Simulation summary

Within r2SCAN, Ga9Rh4La11 (space group Cmmm) is found to have a ρ of 7.14 g/cm^3, an energy above the lowest-energy combination of other phases of 41 meV atom⁻¹, a cohesive energy (E_coh) of 4.50 eV atom⁻¹ and a density of states at the Fermi level of 0.71 per eV per atom.

Li3MnGa4 (space group I4/mmm) was studied in r2SCAN, where its ρ equals 5.07 g/cm^3, its energy above the lowest-energy combination of other phases equals 77 meV atom⁻¹, its cohesive energy (E_coh) equals 2.68 eV atom⁻¹ and its density of states at the Fermi level equals 0.29 per eV per atom.

ZnCd5O6 (space group P31m) was studied in r2SCAN, where its ρ equals 6.49 g/cm^3, its energy above the lowest-energy combination of other phases equals 69 meV atom⁻¹ and its cohesive energy (E_coh) equals 3.22 eV atom⁻¹.

MoTe6O6F30 (space group P-1) was studied in r²SCAN+D4, where its ρ equals 4.29 g/cm^3 and its energy above the lowest-energy combination of other phases equals 15 meV atom⁻¹.